Simulation summary

1. tetragonal Rb5AuO2S in P4/mmm, No. 123: HSE06 calculated smallest valence-to-conduction band separation at the same k-point 2.56 eV, calculated E_gap with SO coupling 2.35 eV, calculated direct band gap with SOC 2.51 eV